Simulation summary

r2SCAN predicts that an In atom (bonded to 4 O; to 5 O without the defect; 2.53 Å from the defect) at an O vacancy (charge +2; the missing O was bonded to 2 In and 2 Zn; nearest metals Zn at 1.6 Å, Zn at 1.9 Å, In at 2.5 Å, In at 2.6 Å and Ga at 3.0 Å) in amorphous InGaZnO4 quenched at 270 K/ps (remark: such values missed their lab check, which had only other elements; a learned potential made the glass; includes a lasting rearrangement of the glass) has a C_Q(¹¹⁵In) of 236 MHz and an electric field gradient asymmetry parameter of 0.89.